First-principles data

clean Cu(111), surface Cu atom (bonded to 9 Cu, and to Br and Sn of the adsorbate; level with the adsorbate-free surface's top heavy atom; one of 2 alike) beside reacted SnBr4 (split into Br2Sn (on Cu) and 2 × Br (on Cu)), θ = 1.14 nm⁻² by r2SCAN+rVV10 (remark: other products may be lower) → shortest Cu-Cu bond distance 2.49 Å, maximum bond distance r_max(Cu–Cu) 2.55 Å, d(Cu–Br_ads) 2.67 Å, d(Cu–Sn_ads) 2.90 Å